Simulation summary

manganese disulfide (space group #186) / LDA / net magnetic moment 0.88 μB per atom
Ti3Ir2Pt, film with its surfaces parallel to the (101) planes, ~11 Å slab cut parallel to the {301} planes of the tetragonal parent structure / vdW-DF2 / work function 4.58 eV
Eu2PBr (space group #166) / PBEsol / lattice constant a 4.194 Å / lattice constant c 20.91 Å / density 6.488 g/cm³ / mean distance to the nearest neighbour 2.924 Å / mean distance from Eu to its 6 nearest neighbours 2.989 Å [experiment: a = 4.385, c = 21.9 Å (anti-NaFeO2 type)]
cubic elpasolite Cs2KInCl6, (110) surface, 15.4 Å slab / HSE06 / theoretical band gap 4.85 eV
BaZnAl3 (space group #119), (100) surface, 6.7 Å slab / PBEsol / surface energy 0.94 J/m²
V2Zn3HgGa2 (space group Fmmm) / PBEsol+DMFT / theoretical band gap 0.00 eV
Sr2Pd4As3Sb (space group #115), neutral Va_Sr center, simulation box of 30 atoms / r2SCAN / mean outward shift of the defect site's first shell of neighbours -0.020 Å / largest shift of a host atom 0.096 Å
Ce2InGe2 (space group #127) / LDA / density of states within about 0.4 eV of the Fermi level 3.719 states/eV per atom / spin polarisation near the Fermi level 35.72 % / largest spin moment on one atom 0.473 μB
BaGeOsO6 (space group #149), neutral Ba_i center, relative to the pure elements, supercell of 27 atoms / MACE-MPA-0 (machine-learned potential) / formation energy -1.56 eV
RuPtP, (110) film, about 8 Å thick, with Ni for the outermost Pt / HSE06 / theoretical band gap 0.00 eV
KH2CoPO5 (space group Pmn21) / GW (G0W0@r2SCAN) / theoretical widest gap near the Fermi level 4.813 eV / theoretical gap between filled and empty levels 4.813 eV
α-cristobalite silica (space group #92), (101) surface, 4.1 Å slab / WC / electron affinity 2.28 eV [experiment: SiO2 (amorphous): electron affinity = 0.9 eV (300 K, approximate)]